First-principles data

compound, case, method, remark, IAO partial charge on F in the ground state [e]
amorphous Al2O3 film on amorphous InGaZnO4, "added F atom (bonded to 1 Ga at 2.04 Å, 1 Zn at 2.19 Å and 1 In at 2.32 Å; 6.3 Å into the amorphous InGaZnO4 from the interface) at an O vacancy with added F (charge +1; 6.3 Å into the amorphous InGaZnO4 from the interface) in a stack", hybrid DFT (HSE06), one small model of the interface, -0.56
Si3N4/Si(001) stack, added F atom (bonded to 1 Si at 1.62 Å; 0.2 Å into the Si from the interface) at an N vacancy with added 2 F (charge 0; spin moment 1 μB; at the interface) in a stack, hybrid DFT (HSE06), one small model of the interface, -0.55